Ge at the Σ7 (0001) twist grain boundary in hcp Ru (1.33 nm² per solute atom) was studied in r²SCAN (remark: this method missed its lab check), where its segregation energy at the most stable site, relative to a substitutional site in bulk Ru (negative = favorable segregation) equals -0.71 eV. S at the coincidence boundary between Ru (0001) and hexagonal wurtzite AlN (000$\bar{1}$) terminated by N (one impurity atom per 0.76 nm², near-coincidence match of 4:3 surface cells, in-plane rotation 30°, misfit accommodated by straining AlN 0.5% and 0.5%) was studied in r²SCAN (remark: not checked against measurements; an idealized interface, with no sites tried inside the AlN), where its segregation energy at the most stable site, relative to a substitutional site in bulk Ru (negative = favorable segregation) equals -2.38 eV.